Formula & Space group & Case & Method & Remark & Result \\
\hline
orthorhombic CoAl & Pmmn, orthorhombic & - & MACE-MPA-0 (machine-learned potential) & - & atomic volume 12.3 A^3/atom \\
Ru2Al3 & I4/mmm & (001) surface, 14.2 Å film & DFT-PBE & doubtful & mean density of states in a window of roughly ±0.2 eV centred on EF 0.202 states/eV per atom \\
orthorhombic Co₉Cu(010) surface & Amm2, orthorhombic & 12.5 Å film & DFT-PBE & - & electron work function 4.46 eV \\
orthorhombic HfGeTe₄ & Cmc2₁, orthorhombic & neutral Ge vacancy, 36-atom cell, from the pure elements & DFT-PBE & doubtful: it includes the strain energy of another functional's geometry & E_f 1.15 eV \\
tetragonal BaRuNiAs₂ & I4̄m2, tetragonal & - & rev-vdW-DF2 & - & mean density of states in a window of roughly ±0.4 eV centred on EF 0.771 states/eV per atom \\
trigonal Cd₅ZnS₂Se₄ & P3m1, trigonal & neutral Se-on-S antisite (site 2 of 2), 36-atom cell & PBE0@PBE & - & computed widest gap in the density of states around EF 2.235 eV \\
Ce₂O₃ & - & slab cut parallel to the (0001) plane, about 12 Å thick, with Se for the outermost O & DFT-PBEsol & - & electron work function 5.39 eV \\
GaIn3As4 & R3m & (11-20) surface, 8.6 Å film & DFT-PBE & - & mean distance to the closest neighbouring atom 2.589 Å; film thickness t from the outermost nuclear positions 7.173 Å; closest atom–atom distance 2.460 Å \\
monoclinic BaCaSi₄ & P2/m, monoclinic & Y on the Ba site, 1 in 4 & DFT-PBE & - & substitution energy E_sub 0.09 eV \\
rhombohedral Ti₄CN₃(112̄0) surface & R3̄m, rhombohedral & 6.0 Å film & PET-OMat-S (machine-learned potential) & - & surface energy σ 2.84 J/m² \\
trigonal PtCu₃Al₆ & P3m1, trigonal & neutral Cu vacancy (site 2 of 3), 30-atom cell & LAK & - & mean density of states in a window of roughly ±0.4 eV centred on EF 0.231 states/eV per atom \\
Mg4GeSiO8 & P3m1 & neutral Mg vacancy (site 1 of 2), 28-atom cell & DFT-PBE & - & cell spin magnetic moment 2 μB; maximum spin magnetic moment on a single atom 0.307 μB \\
monoclinic InAl₂GaSe₆ & Cm, monoclinic & - & DFT (LDA) & - & computed band gap Eg 0.35 eV \\
Bi₂Sb₂S₃Te₃ & - & Ge on the Sb site (site 1 of 2) in a sheet, 1 in 4 & DFT-PBE & - & unit cell dimension a 4.173 Å; b-axis length 7.233 Å; vertical distance between the top and bottom atoms 7.386 Å; average bond length at the dopant site (6 nearest neighbors) 2.966 Å; per-atom area change ΔA/A0 -0.849 % \\
ZrCl & - & 2D sheet & DFT (r2SCAN) & doubtful & mean density of states in a window of roughly ±0.4 eV centred on EF 0.209 states/eV per atom \\
PdNi & - & slab cut parallel to the (100) plane, about 13 Å thick ({111} on the underlying cubic axes) & vdW-DF-C09 & - & mean density of states in a window of roughly ±0.2 eV centred on EF 1.624 states/eV per atom; spin polarization around the Fermi energy -78.99 %; maximum spin magnetic moment on a single atom 0.855 μB \\
monoclinic HfSn₂SSe₅ & Cm, monoclinic & 2D sheet, 1 layer & HSE06@PBE & - & computed minimum direct band gap 1.544 eV \\
CsCl-type HfCo & - & - & DFT-PBEsol & not the ground state & mean density of states in a window of roughly ±0.4 eV centred on EF 1.000 states/eV per atom; spin polarization around the Fermi energy -5.13 % \\
NaAlSi₂O₆ jadeite & - & - & DFT-PBEsol & - & effective mass of electrons 0.43 m_e \\
tetragonal BaNiS₂(100) surface & P4/nmm, tetragonal & 6.5 Å film & DFT-PBEsol & - & electron work function 3.97 eV \\
orthorhombic Na₂Te(010) surface & Pnma, orthorhombic & 9.6 Å film & DFT-PBE & - & surface energy σ 0.29 J/m² \\
GeSb₂Se₂Te₂ & - & neutral Se vacancy (6-fold site) in a sheet, 28-atom cell & DFT-PBEsol & doubtful & VBM depth below vacuum 5.69 eV \\
2H Cu₃Al martensite(100) surface & - & 4.2 Å film & DFT-PBE & - & electron work function 4.59 eV \\
trigonal Mg₂CdZnS₄(112̄0) surface & P3m1, trigonal & 6.0 Å film & DFT-PBE & - & surface energy σ 0.46 J/m² \\